When KLaZrSnO6 [I4/mmm] is calculated with PBE0+D3(BJ)-ATM, the calculated band gap E_g is 6.27 eV.
When P substituting for Se (site 1 of 3) in Cd4ZnSe5 [I-4m2] (10% P) is calculated with WC (remark: doubtful), the net μ_spin per cell is 0.334 μ_B and the largest local spin magnetic moment μ_spin is 0.139 μ_B.
When CuPt-type In0.5Ga0.5P(11-20) surface (6.1 Å thick layer) is calculated with HSE06@PBE, the conduction band minimum below the vacuum level is 4.49 eV.
When ordered BiSbTe2.5Se0.5 [Pm] is calculated with DFT-LDA, the calculated band gap E_g is 0.17 eV.
We ran DFT (PBEsol) on CaAl2Si2(11-20) surface [P-3m1] (6.2 Å thick layer) and found that its average nearest-neighbor distance is 2.577 Å, its film thickness measured between the outermost atomic centers is 4.512 Å and its minimum atomic pair distance r_min is 2.459 Å.
We ran DFT (PBEsol) on YScTaNbO8 [P2] (remark: doubtful: the cell and its end members may not have kept one structure) and found that its mixing energy relative to YScTa2O8 and YScNb2O8 in the P2 structure is 1.437 meV per atom.
When a Bi atom occupying a Ge lattice site (Bi_Ge) (next to 1 Ge and 3 Si) in ordered Si0.5Ge0.5 [P2/m] (1/12 substitution) is calculated with PET-OMat-S (machine-learned potential), the substitutional energy is 1.42 eV.
When the (111) surface of L12 AuCu3 [Pm-3m] (6.5 Å film) is calculated with EAM (force field), the E_surf is 1.37 J m⁻².
When a vanadium atom occupying a W lattice site (site 3 of 3) in ordered W0.75Mo0.25O3 [P4] (1/6 substitution) is calculated with DFT (PBE), the cell parameter a is 5.319 Å, the cell parameter along the c axis is 8.109 Å, the average distance from the dopant site to its 5 nearest neighbors is 1.847 Å and the relative change in volume per atom is 1.126 %.
When VMoO5 (vanadyl molybdate) [P4/n] is calculated with vdW-DF-cx, the total magnetic moment per atom is 0.13 μB/atom.
We ran PET-OMAD-S (machine-learned potential) on SnPbSi4Ge6 [C222] and found that its V/N is 23.9 Å³/atom.
When a (001)-oriented film of Sr2MnO4 (~12 Å thick, outermost Sr replaced by Ba) is calculated with DFT (PBE), the work function Φ is 2.36 eV.
We ran r²SCAN+rVV10 on a neutral missing Zr atom (v_Zr) (4-fold site) in Zr2N2O [P2_1/m] (40-site supercell) (remark: doubtful: the moment doesn't fit the electron count, so bands are partly filled on this k-mesh) and found that its net μ_spin per cell is 3.333 μ_B and its largest local spin magnetic moment μ_spin is 0.682 μ_B.
We ran DFT-LDA on Hf3Si3N8 [Imm2] and found that its E_form is -1.65 eV per atom.
We ran DFT (PBEsol) on KAgO2 [P21/c] and found that its avg. distance from Ag to its 4 NNs is 2.021 Å.
We ran DFT (PBEsol) on an Al atom occupying a Ge lattice site (Al_Ge) in GeSi3C3Sn [P3m1] (1/4 substitution) and found that its density of states N(E) averaged over approximately E_F ± 0.4 eV is 0.148 states/eV per atom.